crystal; space group; system; method; result
ZrTaCN; P4/mmm; uniaxial strain ∥ [001]: +0.8%; DFT (r2SCAN); "a 3.184 Å; c-axis lattice parameter 4.612 Å; theoretical density 10.59 g cm⁻³; mean nearest-neighbour (NN) spacing 2.251 Å; shortest C–neighbor distance in the first coordination shell 2.251 Å; distance from C to its farthest first-shell neighbor 2.306 Å"
ordered GaSb0.25As0.5P0.25; P-42m; biaxially strained by +3% in the (001) plane; DFT (PBEsol); "strain energy Es 12.79 meV per atom; average in-plane normal stress (+ tensile, − compressive) 2.811 GPa"